{"formula": "gaseous TiCl3(OH)", "xc": "PBE0-D3(BJ)", "Ti-Cl distance (centre to ligand) [Å]": 2.180, "Ti-O distance (centre to ligand) [Å]": 1.748, "intrinsic atomic orbital charge on the central Ti [e]": 1.29, "Bader charge on the central Ti [e]": 2.16}
{"formula": "gaseous TiCl4(NCMe)", "case": "NCMe: acetonitrile", "xc": "PBE0-D3(BJ)", "Ti-Cl distance (centre to ligand) [Å]": 2.193, "Ti-N distance (centre to ligand) [Å]": 2.267, "intrinsic atomic orbital charge on the central Ti [e]": 1.20, "Bader charge on the central Ti [e]": 2.12}
{"formula": "product complex of the gas-phase ligand exchange TiCl4 + Al(N(CH3)2)3 → Ti(N(CH3)2)Cl3 + Al(N(CH3)2)2Cl", "case": "singlet", "xc": "ωB97X-D3(BJ)", "Ti-Cl distance (bond that the reaction breaks) [Å]": 4.04, "Ti-Cl Mayer bond order (bond that the reaction breaks)": 0.00, "Al-N distance (bond that the reaction breaks) [Å]": 3.61, "Al-N Mayer bond order (bond that the reaction breaks)": 0.00, "Ti-N distance (bond that the reaction forms) [Å]": 1.81, "Ti-N Mayer bond order (bond that the reaction forms)": 1.35}
{"formula": "gaseous TiCl4", "case": "name: titanium tetrachloride", "xc": "ωB97X-D3(BJ)", "Ti-Cl distance (center to ligand) [Å]": 2.156, "smallest Cl-Ti-Cl angle [degrees]": 109, "largest Cl-Ti-Cl angle [degrees]": 110}
{"formula": "TiCl4 + HCOOH → Ti(HCOO)Cl3 + HCl (gas-phase protonolysis)", "xc": "ωB97X-D3(BJ)", "Ti-Cl distance (reacting bond in the first reactant) [Å]": 2.16, "Ti-Cl Mayer bond order (reacting bond in the first reactant)": 1.20, "Hirshfeld charge on the Ti in the first reactant [e]": 0.42, "H-O distance (reacting bond in the second reactant) [Å]": 0.97, "H-O Mayer bond order (reacting bond in the second reactant)": 0.95}
{"formula": "product complex of the gas-phase abstraction TiCpCl3 + SiH3 → TiCpCl2 + SiH3Cl", "case": "doublet", "xc": "ωB97X-D3(BJ)", "Ti-Cl distance (bond that the reaction breaks) [Å]": 2.57, "Ti-Cl Mayer bond order (bond that the reaction breaks)": 0.38, "Si-Cl distance (bond that the reaction forms) [Å]": 2.11, "Si-Cl Mayer bond order (bond that the reaction forms)": 0.90}
{"formula": "intermediate of the gas-phase ligand exchange TiCpCl3 + Al(CH3)3 → Ti(CH3)CpCl2 + Al(CH3)2Cl", "case": "singlet, with both the old and the new bonds", "xc": "ωB97X-D3(BJ)", "Ti-Cl distance (bond that the reaction breaks) [Å]": 2.52, "Ti-Cl Mayer bond order (bond that the reaction breaks)": 0.61, "Al-C distance (bond that the reaction breaks) [Å]": 2.10, "Al-C Mayer bond order (bond that the reaction breaks)": 0.54, "Ti-C distance (bond that the reaction forms) [Å]": 2.37, "Ti-C Mayer bond order (bond that the reaction forms)": 0.66}
{"formula": "gaseous TiCl3Br", "case": "name: bromotrichlorotitanium", "xc": "ωB97X-D3(BJ)", "Ti-Cl distance (center to ligand) [Å]": 2.156, "Ti-Br distance [Å]": 2.303, "Br-Ti-Cl angle [degrees]": 109, "Cl-Ti-Cl angle [degrees]": 110}